[PBEsol] ordered Hf0.5Zr0.5S2, neutral vacancy on the sulfur sublattice (VS) (next to 2 Hf and 1 Zr) in a sheet, cell size N_atoms = 36: electron work function = 5.05 eV
[PBEsol] TaNb2N3 (Amm2), (010) surface, 5.9 Å film: electron work function = 4.18 eV
[r2SCAN] CHfN2Ti2(010) surface (Imm2, no. 44), d_slab = 4.3 Å: electron work function = 2.58 eV
[PBEsol] B2CoFe(100) surface (Pmn21, no. 31), d_slab = 6.0 Å: electron work function = 5.16 eV